First-principles data

| crystal | case | functional | remark | isotropic hyperfine coupling constant of ¹⁰⁷Ag [MHz] | axial component b of the ¹⁰⁷Ag hyperfine tensor (A_∥ = A_iso + 2b) [MHz] |
|---|---|---|---|---|---|
| wurtzite zinc oxide | Ag on the Zn site neighboring F on the O site, charge +1, spin 1/2, about Cs symmetry, nucleus: Ag with 3 O at 2.05 to 2.14 Å, part of the defect and with the most spin | PBEsol on HSE06 geometries | transition-metal guests' couplings missed their lab check; the orbital term is left out, and may be large | 0.53 | 21.0 |